Calculated properties

Crystal & Space group & Case & Functional & Remark & Site energy E_site in hexagonal (ABA) stacking at a distance of 0.3 Å from the central plane of the fault in the anion-face direction [eV] & E_seg (hexagonal stacking, 2.2 Å from the fault midplane toward the cation face) [eV] & Relative defect energy ΔE at a cubic (k) site 2.8 Å from the fault mid-plane towards the anion-polar face [eV] & E_seg (cubic stacking, 4.7 Å from the fault midplane toward the cation face) [eV] & E_seg (cubic stacking, 12.3 Å from the fault midplane toward the cation face) [eV] \\
\hline
SiC & F-43m, cubic & substitutional Ge on the C site at the (111) intrinsic stacking fault, charge 0, relative to its site in the bulk & r2SCAN (VASP) & not checked against measurements & -0.035 & -0.019 & -0.017 & 0.003 & 0.000 \\